(110)-oriented Ga4RhSc5 surface (P4/mmm), thickness t = 4.7 Å by HSE (remark: doubtful) → density of states within about 0.2 eV of the Fermi energy 0.739 states/eV per atom
(001)-oriented Rh2Ru surface (I4/mmm), thickness t = 17.0 Å by HISS → density of states within about 0.2 eV of the Fermi energy 0.742 states/eV per atom
NiPdCoFe (P4mm) by r²SCAN → density of states within about 0.2 eV of the Fermi energy 0.750 states/eV per atom, Fermi velocity averaged over the Fermi surface 3.766 10⁵ m/s, spin polarisation in the vicinity of the Fermi level -61.71 %, highest spin magnetic moment among all atomic sites 3.021 μB
indium bismuthide (InBi) (P-6m2) by optPBE-vdW → density of states within about 0.2 eV of the Fermi energy 0.527 states/eV per atom, Fermi velocity averaged over the Fermi surface 10.23 10⁵ m/s
Ta2VFe3 (P63/mmc), (10-10) surface, 12.6 Å film by GGA-PBEsol → density of states within about 0.2 eV of the Fermi energy 1.400 states/eV per atom, spin polarisation in the vicinity of the Fermi level -11.60 %, highest spin magnetic moment among all atomic sites 1.916 μB
(010)-oriented Sr6GeN2 surface (C2/m), thickness t = 10.5 Å by r²SCAN+SOC → density of states within about 0.2 eV of the Fermi energy 0.494 states/eV per atom
AlCuCa, (100) slab, about 14 Å thick, orientation given in the ordered crystal's axes, with zinc in place of the outermost copper by HSE → density of states within about 0.2 eV of the Fermi energy 0.387 states/eV per atom
(010)-oriented ZnCo2Hf2 surface (Immm), thickness t = 10.3 Å by r²SCAN → density of states within about 0.2 eV of the Fermi energy 0.762 states/eV per atom
Al4NiCoRu2 (I4/mmm) by GGA-PBEsol → density of states within about 0.2 eV of the Fermi energy 0.504 states/eV per atom, G_VRH 110.5 GPa, isotropic Young's modulus in the Voigt–Reuss–Hill (VRH) scheme 279.2 GPa, elastic constant C11 364.3 GPa, elastic constant C12 82.40 GPa, elastic constant C13 136.7 GPa
(010)-oriented Ga3NAsSb surface (Imm2), thickness t = 7.8 Å by GGA-PBEsol (remark: doubtful: the k-mesh, or the interpolation on it, may be too coarse) → density of states within about 0.2 eV of the Fermi energy 0.224 states/eV per atom
(100)-oriented Ni2Co5Fe surface (I4/mmm), thickness t = 3.5 Å by r²SCAN+rVV10 → density of states within about 0.2 eV of the Fermi energy 0.832 states/eV per atom, highest spin magnetic moment among all atomic sites 3.221 μB
Ti4CO5 (C2/m) by HSE → density of states within about 0.2 eV of the Fermi energy 0.209 states/eV per atom
(11-20)-oriented CuMg2Ca2 surface (R-3m), thickness t = 7.8 Å by GGA-PBEsol → density of states within about 0.2 eV of the Fermi energy 0.836 states/eV per atom
(11-20)-oriented Hf3C2 surface (R-3m), thickness t = 8.2 Å by r²SCAN → density of states within about 0.2 eV of the Fermi energy 0.527 states/eV per atom
(100)-oriented NiCoLaP2 surface (I-4m2), thickness t = 3.8 Å by GGA-PBEsol → density of states within about 0.2 eV of the Fermi energy 0.450 states/eV per atom, highest spin magnetic moment among all atomic sites 0.000 μB
Zn4RhIrSi2, (11-20) slab, about 8 Å thick, with platinum in place of the outermost iridium by vdW-DF-C09 → density of states within about 0.2 eV of the Fermi energy 0.201 states/eV per atom
(010)-oriented Sn3Pd2RhYLa2 surface (Amm2), thickness t = 13.1 Å by HISS → density of states within about 0.2 eV of the Fermi energy 0.337 states/eV per atom
(11-20)-oriented Y2CaTe3 surface (P-3m1), thickness t = 4.4 Å by GGA-PBEsol → density of states within about 0.2 eV of the Fermi energy 0.614 states/eV per atom
Al3Cu2PtZr3 (P-62m) by HSE12s → density of states within about 0.2 eV of the Fermi energy 0.388 states/eV per atom
(110)-oriented PtCo surface (I4_1/amd), thickness t = 9.2 Å by GGA-PBEsol → density of states within about 0.2 eV of the Fermi energy 1.247 states/eV per atom, spin polarisation in the vicinity of the Fermi level -67.13 %, highest spin magnetic moment among all atomic sites 2.069 μB
(100)-oriented NbTa7 surface (I4/mmm), thickness t = 11.6 Å by r²SCAN+SOC → density of states within about 0.2 eV of the Fermi energy 1.308 states/eV per atom
Ti2CaN3 (Immm) by GGA-PBEsol → density of states within about 0.2 eV of the Fermi energy 0.367 states/eV per atom, G_VRH 103.2 GPa, isotropic Young's modulus in the Voigt–Reuss–Hill (VRH) scheme 259.9 GPa, isotropic Poisson ratio (VRH) 0.260, longitudinal wave velocity of the polycrystalline aggregate 8.668 km/s, v_t (polycrystal) 4.938 km/s
(110)-oriented Pd8PtAs2 surface (C2/m), thickness t = 11.5 Å by LDA → density of states within about 0.2 eV of the Fermi energy 0.675 states/eV per atom
HfZr2N (Immm), (010) surface, 8.8 Å film by LDA → density of states within about 0.2 eV of the Fermi energy 0.823 states/eV per atom